| Formula | Space group | Theory | Result |
|---|---|---|---|
| Y₄PdPtN₄ | Cmmm | TASK | electronic DOS in a window of about ±0.2 eV centered on the Fermi energy 0.023 states/eV per atom |
| Au₅Al | P4/mmm | DFT (PBEsol) | density ρ 16.83 g/cc; mean distance to the closest neighbouring atom 2.777 Å; a-axis length 3.354 Å; cell parameter along the c axis 8.877 Å; mean bond length between the Au site and its 12 nearest neighbours 2.926 Å |